AlCu2GaO4 in P-3m1, copper-site zinc, on 1 of 8 sublattice sites; hybrid DFT (HSE06) (remark: doubtful); total spin moment ms of the cell: 0.998 μB
S4Se2Sn2Ti in C2/m, 2D sheet, 2-layer-thick film; DFT (LDA); work function: 6.02 eV
Bi3Na in Pm-3m; WC; density of states within about 0.4 eV of the Fermi energy: 0.540 states/eV per atom
zinc-blende GaP in F-43m, neutral phosphorus vacancy, Ga-rich environment, 32 atoms per supercell; SevenNet-l3i5 (machine-learned potential); ΔEf: 1.78 eV